Computed values

Within RPBE//r2SCAN+rVV10, the etch step (*Si)GeH2F + H2O(g) → *SiH + GeH2F(OH)(g) (H2O breaking the last Ge-Si back bond) on H-terminated Si(111) (one H per surface Si atom) (1.15 nm² cell) (remark: not checked against measurements) is found to have an adsorption energy of the pre-reaction complex (negative if exothermic) of 0.01 eV, a relative energy of the separated products (separated reactants = 0) of -0.06 eV, a reaction energy from separated reactants to adsorbed products of 0.06 eV and a desorption energy of the gas-phase product of -0.12 eV.
Within RPBE//r2SCAN+rVV10, the reaction O-SiMe3* + GaMe3 → O-GaMe2* + SiMe4 (inhibitor's displacement; following O-H* + SiMe3(NMe2) → O-SiMe3* + HNMe2; the grafted Si is bonded to one O of the surface) on α-cristobalite SiO<sub>2</sub>(101) surface with a single-silanol density of 4.9 nm⁻² (1.63 nm² cell) (remark: not checked against measurements) is found to have a precursor-state adsorption energy before reaction (negative = bound) of 0.19 eV, a reaction energy after desorption of the gaseous product, relative to the separated reactants of 0.10 eV, a reaction energy from separated reactants to separated products, best site found of 0.01 eV, a reaction energy from separated reactants to adsorbed products, before desorption of 0.43 eV and an E<sub>des</sub> of the gaseous product of -0.33 eV.
The etch step (*N)2(*NH)SiF + CHF3(g) → (*N)2SiF2 + *NH(CHF2) (CHF3 breaking the Si-N back bond (to *NH)) on β-Si<sub>3</sub>N<sub>4</sub>(0001) with 6.0 × 10^14 cm⁻² NH<sub>2</sub> and 6.0 × 10^14 cm⁻² NH (1.50 nm² cell) was studied in r2SCAN+rVV10 (remark: not checked against measurements), where its adsorption energy of the unreacted molecule (negative = exothermic) equals -0.39 eV and its energy of the product relative to the separated reactants equals 2.68 eV.
The reaction SiH3CH3(g) → SiH2CH3* + H* (dissociative adsorption) at neighbouring atoms of two dimers in one row (bare Ge and bare Ge) on 2×1-reconstructed clean Si(001) (2.36 nm² cell) was studied in rev-vdW-DF2//r2SCAN+rVV10 (remark: not checked against measurements), where its precursor-state adsorption energy before reaction (negative = bound) equals -0.44 eV.